WNb2Co [R-3m, No. 166] was studied in GGA-PBEsol, where its density of states within about 0.2 eV of the Fermi level equals 1.142 states/eV per atom, its mean Fermi velocity equals 3.144 10⁵ m/s, its spin polarisation near the Fermi level equals -7.55 % and its largest spin moment on one atom equals 0.630 μB.

Within SOGGA, CaAuMg3 [I4mm, No. 107] is found to have a density of states within about 0.2 eV of the Fermi level of 0.568 states/eV per atom.

Within PET-OMat-S (machine-learned potential), Fe10AlGa5 [Immm] (remark: without LO-TO splitting) is found to have a highest zone-center phonon frequency of 324 cm⁻¹.

Within MACE-MPA-0 (machine-learned potential), B2 MgY [Pm-3m, No. 221] is found to have a longitudinal speed of sound in a polycrystal of 4.861 km/s, a transverse speed of sound in a polycrystal of 2.867 km/s and an elastic Debye temperature of 313.0 K.